C24H16Cu2FeI4N8 (space group P-1) | r2SCAN+rVV10 | mean electron mass 2.80 m_e